crystal; symmetry; system; functional; remark; result
B4 ZnO; -; substitutional Tc impurity at the Zn site, total magnetic moment 3 μB for q = +2 and 4 μB for q = +1, metastable configuration at q = +2; DD-r2SCAN; such values missed their lab check; "relaxation energy in charge state +2, from the equilibrium geometry of charge state +1 1.19 eV; mean number of phonons emitted (Huang–Rhys factor) on relaxing in charge state +2 from the charge +1 geometry 27; effective mode energy in charge state +2, one-dimensional +2/+1 configuration coordinate 40 meV; relaxation energy in charge state +1, from the equilibrium geometry of charge state +2 1.24 eV; mean number of phonons emitted (Huang–Rhys factor) on relaxing in charge state +1 from the charge +2 geometry 31; effective mode energy in charge state +1, one-dimensional +2/+1 configuration coordinate 37 meV"
aluminum nitride (AlN); -; vacancy-Ga pair (Vac_Al–Ga_Al), net spin 2 μB at charge +1 and 3 μB at charge 0; DFT (r2SCAN); "may be a broken-symmetry spin state; such values missed their lab check"; "relaxation energy in charge state +1, from the equilibrium geometry of charge state 0 0.39 eV; mean number of phonons emitted (Huang–Rhys factor) on relaxing in charge state +1 from the charge 0 geometry 5.7; effective mode energy in charge state +1, one-dimensional +1/0 configuration coordinate 49 meV; relaxation energy in charge state 0, from the equilibrium geometry of charge state +1 0.40 eV; mean number of phonons emitted (Huang–Rhys factor) on relaxing in charge state 0 from the charge +1 geometry 5.8; effective mode energy in charge state 0, one-dimensional +1/0 configuration coordinate 50 meV"
HZO (HfZrO4); #7; H-Y pair (H_i–Y_Zr), net spin 0 μB at charge 0 and 1 μB at charge -1; DD-r2SCAN; "one charge is never the lowest (negative U); such values missed their lab check"; "relaxation energy in charge state 0, from the equilibrium geometry of charge state -1 1.28 eV; mean number of phonons emitted (Huang–Rhys factor) on relaxing in charge state 0 from the charge -1 geometry 24; effective mode energy in charge state 0, one-dimensional 0/-1 configuration coordinate 48 meV; effective mode energy in charge state -1, one-dimensional 0/-1 configuration coordinate 46 meV"
monoclinic hafnium dioxide; -; In-F pair (In_Hf–F_O), on the O site with 3 Hf neighbours at a mean 2.08 Å, net spin 1 μB at charge +1 and 0 μB at charge 0; DD-r2SCAN; "from an extrapolated curve; such values missed their lab check"; "relaxation energy in charge state +1, from the equilibrium geometry of charge state 0 1.14 eV; mean number of phonons emitted (Huang–Rhys factor) on relaxing in charge state +1 from the charge 0 geometry 35"
rutile titania; -; Tc at the Ti position (Tc_Ti), net spin 3 μB at charge 0 and 2 μB at charge -1; DD-r2SCAN; "depends on the cell's size; from an extrapolated curve; such values missed their lab check"; "relaxation energy in charge state -1, from the equilibrium geometry of charge state 0 0.78 eV; mean number of phonons emitted (Huang–Rhys factor) on relaxing in charge state -1 from the charge 0 geometry 19"
carbon (C); #227; native C interstitial (C_i), net spin 1 μB at charge -1 and 0 μB at charge -2, in a metastable form at charge -1; HISS; such values missed their lab check; "relaxation energy in charge state -1, from the equilibrium geometry of charge state -2 0.08 eV; mean number of phonons emitted (Huang–Rhys factor) on relaxing in charge state -1 from the charge -2 geometry 0.85; effective mode energy in charge state -1, one-dimensional -1/-2 configuration coordinate 92 meV; relaxation energy in charge state -2, from the equilibrium geometry of charge state -1 0.08 eV; mean number of phonons emitted (Huang–Rhys factor) on relaxing in charge state -2 from the charge -1 geometry 0.83; effective mode energy in charge state -2, one-dimensional -1/-2 configuration coordinate 92 meV"
α-quartz silicon dioxide; -; H-Al pair (H_i–Al_Si), net spin 0 μB at charge 0 and 1 μB at charge -1; HISS; "one charge is never the lowest (negative U); such values missed their lab check"; relaxation energy in charge state 0, from the equilibrium geometry of charge state -1 6.27 eV
magnesia (MgO); -; Ni at the Mg position (Ni_Mg), net spin 1 μB at charge +1 and 2 μB at charge 0; hybrid DFT (HSE06); such values missed their lab check; "relaxation energy in charge state +1, from the equilibrium geometry of charge state 0 1.28 eV; mean number of phonons emitted (Huang–Rhys factor) on relaxing in charge state +1 from the charge 0 geometry 19; effective mode energy in charge state +1, one-dimensional +1/0 configuration coordinate 61 meV; relaxation energy in charge state 0, from the equilibrium geometry of charge state +1 1.56 eV; mean number of phonons emitted (Huang–Rhys factor) on relaxing in charge state 0 from the charge +1 geometry 23; effective mode energy in charge state 0, one-dimensional +1/0 configuration coordinate 62 meV"
gallium(III) nitride (GaN); -; O-Li pair (O_N–Li_Ga), net spin 1 μB at charge 0 and 0 μB at charge -1; DD-r2SCAN; "from an extrapolated curve; such values missed their lab check"; "relaxation energy in charge state 0, from the equilibrium geometry of charge state -1 0.69 eV; mean number of phonons emitted (Huang–Rhys factor) on relaxing in charge state 0 from the charge -1 geometry 17"
α-aluminium oxide; -; Re at the Al position (Re_Al), net spin 1 μB at charge +3 and 2 μB at charge +2; hybrid DFT (HSE06); such values missed their lab check; "relaxation energy in charge state +3, from the equilibrium geometry of charge state +2 1.11 eV; mean number of phonons emitted (Huang–Rhys factor) on relaxing in charge state +3 from the charge +2 geometry 14; effective mode energy in charge state +3, one-dimensional +3/+2 configuration coordinate 71 meV; relaxation energy in charge state +2, from the equilibrium geometry of charge state +3 1.15 eV; mean number of phonons emitted (Huang–Rhys factor) on relaxing in charge state +2 from the charge +3 geometry 14; effective mode energy in charge state +2, one-dimensional +3/+2 configuration coordinate 71 meV"
monoclinic gallia; -; vacancy-C pair (Vac_O–C_O), on the O site with 4 Ga neighbours at a mean 2.01 Å and the O site with 3 Ga neighbours at a mean 1.87 Å, net spin 1 μB at charge -1 and 0 μB at charge -2, in a metastable form at charge -1; DD-r2SCAN; "one charge is never the lowest (negative U); such values missed their lab check"; "relaxation energy in charge state -1, from the equilibrium geometry of charge state -2 1.17 eV; mean number of phonons emitted (Huang–Rhys factor) on relaxing in charge state -1 from the charge -2 geometry 29; effective mode energy in charge state -1, one-dimensional -1/-2 configuration coordinate 34 meV; relaxation energy in charge state -2, from the equilibrium geometry of charge state -1 1.34 eV; mean number of phonons emitted (Huang–Rhys factor) on relaxing in charge state -2 from the charge -1 geometry 28; effective mode energy in charge state -2, one-dimensional -1/-2 configuration coordinate 43 meV"
silicon (Si); -; Cr-C pair (Cr_i–C_Si), net spin 5 μB at charge +1 and 4 μB at charge 0, in a metastable form at charge +1; HISS; "the pair isn't bound at some charges; a lower electronic state isn't ruled out; such values missed their lab check"; "relaxation energy in charge state +1, from the equilibrium geometry of charge state 0 0.47 eV; mean number of phonons emitted (Huang–Rhys factor) on relaxing in charge state +1 from the charge 0 geometry 18; effective mode energy in charge state +1, one-dimensional +1/0 configuration coordinate 26 meV; effective mode energy in charge state 0, one-dimensional +1/0 configuration coordinate 20 meV; FWHM at 0 K of the luminescence from hole capture by a centre of charge 0 0.08 eV"
cubic indium sesquioxide; -; vacancy-Zn pair (Vac_In–Zn_In), on the In site with 6 O neighbours at a mean 2.18 Å and the In site with 6 O neighbours at a mean 2.19 Å, net spin 0 μB at charge -2 and 1 μB at charge -3, in a metastable form at charge -2; HISS; "one charge is never the lowest (negative U); a lower electronic state was found; the pair isn't bound at some charges; such values missed their lab check"; relaxation energy in charge state -2, from the equilibrium geometry of charge state -3 3.44 eV
tungstenite (tungsten disulphide); #194; W vacancy defect (Vac_W), net spin 2 μB at charge -2 and 1 μB at charge -3; HISS; "the spin is unsure; an unsure charge correction; such values missed their lab check"; "relaxation energy in charge state -2, from the equilibrium geometry of charge state -3 0.04 eV; mean number of phonons emitted (Huang–Rhys factor) on relaxing in charge state -2 from the charge -3 geometry 2.4; effective mode energy in charge state -2, one-dimensional -2/-3 configuration coordinate 18 meV; relaxation energy in charge state -3, from the equilibrium geometry of charge state -2 0.04 eV; mean number of phonons emitted (Huang–Rhys factor) on relaxing in charge state -3 from the charge -2 geometry 2.4; effective mode energy in charge state -3, one-dimensional -2/-3 configuration coordinate 17 meV"
3C-silicon carbide; -; interstitial N (N_i), net spin 1 μB at charge 0 and 0 μB at charge -1; DFT (r2SCAN); "one charge would lose its carrier to a band; such values missed their lab check"; "relaxation energy in charge state 0, from the equilibrium geometry of charge state -1 0.70 eV; mean number of phonons emitted (Huang–Rhys factor) on relaxing in charge state 0 from the charge -1 geometry 17; effective mode energy in charge state 0, one-dimensional 0/-1 configuration coordinate 38 meV; effective mode energy in charge state -1, one-dimensional 0/-1 configuration coordinate 57 meV"
hexagonal La2O3; P-3m1; C on O's site, net spin 1 μB at charge +3 and 2 μB at charge +2, in a metastable form at charge +2; hybrid DFT (HSE06); "one charge is never the lowest (negative U); a lower electronic state was found; such values missed their lab check"; "relaxation energy in charge state +3, from the equilibrium geometry of charge state +2 1.15 eV; mean number of phonons emitted (Huang–Rhys factor) on relaxing in charge state +3 from the charge +2 geometry 50; effective mode energy in charge state +3, one-dimensional +3/+2 configuration coordinate 19 meV; relaxation energy in charge state +2, from the equilibrium geometry of charge state +3 1.08 eV; mean number of phonons emitted (Huang–Rhys factor) on relaxing in charge state +2 from the charge +3 geometry 47; effective mode energy in charge state +2, one-dimensional +3/+2 configuration coordinate 18 meV"
disilicon dinitride oxide (Si2N2O); #36; Ge at the Si position (Ge_Si), net spin 1 μB at charge -1 and 0 μB at charge -2; DD-r2SCAN; "one charge is never the lowest (negative U); it has rearranged away from the named sites; the same atoms are lower as another defect; such values missed their lab check"; "relaxation energy in charge state -1, from the equilibrium geometry of charge state -2 2.32 eV; relaxation energy in charge state -2, from the equilibrium geometry of charge state -1 2.21 eV"
zircon-type hafnium orthosilicate; -; vanadium at the Hf position, net spin 1 μB at charge 0 and 2 μB at charge -1; HISS; such values missed their lab check; "relaxation energy in charge state 0, from the equilibrium geometry of charge state -1 1.19 eV; mean number of phonons emitted (Huang–Rhys factor) on relaxing in charge state 0 from the charge -1 geometry 25; effective mode energy in charge state 0, one-dimensional 0/-1 configuration coordinate 41 meV; relaxation energy in charge state -1, from the equilibrium geometry of charge state 0 1.43 eV; mean number of phonons emitted (Huang–Rhys factor) on relaxing in charge state -1 from the charge 0 geometry 34; effective mode energy in charge state -1, one-dimensional 0/-1 configuration coordinate 36 meV"